Be4 Cu1 V1 (P-3m1); r²SCAN; largest atomic moment: 0.52 μB; magnetisation: 0.14 T; size of the spin polarisation at Fermi level: 62 %; lead of parallel spins over the best other order: 1 meV per magnetic atom
B2 Bi1 H1 O5 (P1); r²SCAN, static, by perturbation theory; powder's static d: 3.75 pm/V; largest static d for like polarisations: 5.95 pm/V
Bi6 Br1 Ni1 (C2/m), NM calculation; r²SCAN+rVV10; volume: 31.2 Å³ per atom
Cd2ScTaO6 (P21/c); r²SCAN; formation energy: -2.60 eV per atom
SrSn2Bi (P4/mmm), wavelength: 633, thickness: 10; PBE, for the best-conducting or the mean polarisation; energy of the lowest plasmon for the best-conducting or the mean polarisation: 11.85 eV
K4 Se4 Ti1 (Pnma); an independent-particle absorption spectrum (r²SCAN+rVV10, shifted to HSE06's gap); birefringence at 589 nm: 0.024; refractive index at 589 nm: 2.18; theoretical height of the onset of absorption above the band gap: 0.10 eV
Ba4 O1 Rb2 (F-43m); GGA-PBE; magnetic moment: 0.18 μB per atom
Nd1 S2 Tl1 (Fd-3m); the free ion's multiplets; free f ion's effective moment at 300 K: 3.7 μB
As2 Cu1 Li1 Th1 (P3m1); HSE06; theoretical band gap: 0.91 eV
Li1 O9 W3 (P4/mmm); r²SCAN; magnetic moment: 0.00 μB per atom
NaNbMoB6 (R3m); r²SCAN; volume: 9.1 Å³ per atom
B2 Ge1 H2 O5 (Cm); G0W0 with spin-orbit coupling; theoretical band gap: 7.31 eV